DFT results

Calculations on CaAs₉ (space group #166) with r²SCAN yield an atomic volume of 21.1 Å3/atom.
With r2SCAN+rVV10, we obtain for La₃Ac₃B₂N₇ (space group #8) a ρ_calc of 8.06 g cm⁻³, a ΔE vs. competing phases of 1 meV per atom, a cohesive energy E_c of 6.20 eV atom⁻¹ and a D(E_F) of 0.08 per eV per atom.